| formula | space group | case | functional | remark | result |
|---|---|---|---|---|---|
| CdY3Al2 | P4/mmm, tetragonal | - | r²SCAN | - | crystal density 4.939 g/cm³; average nearest-neighbor distance 3.141 Å; cell length a 3.619 Å; unit-cell edge length c 11.12 Å; mean nearest-neighbour (NN) distance of cadmium for a coordination number of 14 3.403 Å |
| ordered Hf0.5Ti0.5Br3 | P-31m, trigonal | - | rev-vdW-DF2 | - | density of states N(E) averaged over approximately EF ± 0.4 eV 0.513 states/eV per atom |
| Ru2BC | P-6m2, hexagonal | periodic 1/1 multilayer | GGA-PBEsol | - | density of states N(E) averaged over approximately EF ± 0.4 eV 0.358 states/eV per atom; VRH shear modulus G 155.7 GPa; E_VRH 407.6 GPa; second-order elastic constant C11 530.7 GPa; second-order elastic constant C12 285.3 GPa; second-order elastic constant C13 185.8 GPa |
| MgCdC3 | P2/m, monoclinic | periodic 1/1 multilayer | HSEsol | - | theoretical electronic band gap 0.56 eV |
| Ti2Ta2NbWCo2 | P-4m2, tetragonal | periodic 2/2 multilayer | HSE | - | theoretical electronic band gap 0.00 eV |
| ordered ZnSe0.5S0.5 | P4/mmm, tetragonal | periodic 1/1 multilayer | HSE | - | density of states N(E) averaged over approximately EF ± 0.4 eV 0.151 states/eV per atom |
| Ag2Ga | Cmcm, orthorhombic | - | GGA-PBEsol | - | average volume per atom 16.4 Å³/atom |
| SrMg2P2 | I4/mmm, tetragonal | - | HSE | - | hole effective mass (harmonic mean over directions) 0.467 mₑ |
| Hf4WRu | P4/mmm | - | OFR2 | - | density of states N(E) averaged over approximately EF ± 0.4 eV 1.244 states/eV per atom |
| Sr3MgSe4 | P4/mmm | - | HSE | - | theoretical electronic band gap 2.73 eV |
| TaCoNiAl | P3m1, trigonal | periodic 3/3 multilayer | PET-OMat-S (machine-learned potential) | - | VRH shear modulus G 51.20 GPa; E_VRH 141.2 GPa; Hill-averaged Poisson ratio 0.379; longitudinal wave speed cL in a polycrystal 5.079 km s⁻¹; transverse elastic wave velocity in the polycrystal 2.240 km s⁻¹; Debye temperature from elastic constants 318.2 K |
| CdCN2 | R-3m, rhombohedral | - | MS-PBEl | doubtful | hole effective mass (harmonic mean over directions) 0.713 mₑ |